Calculated properties

GGA-PBEsol predicts that ScIn2AlO6 (R3, #146) (+2% uniaxial deformation along [0001]) has a volume per atom of 11.3 A^3/atom.
r²SCAN gives NbV3O8 (Cm) (no spin) a volume per atom of 11.6 A^3/atom.